DFT results

With HSE06, we obtain for Bi$_2$Sb$_2$Se$_3$STe$_2$ [Cm] a theoretical band gap of 0.84 eV.
Calculations on Cd$_6$Se$_5$Te [R3] with r2SCAN+D3(BJ) yield a theoretical band gap of 1.09 eV.
Calculations on Cd$_2$SSe [P$\bar{4}$m2] (uniaxial [100] strain of +2%) with GW (G0W0@PBE) yield a theoretical band gap of 1.24 eV.
Calculations on Al3B5Sb8 [P3m1] with PBE+D3(BJ) yield a theoretical band gap of 0.00 eV.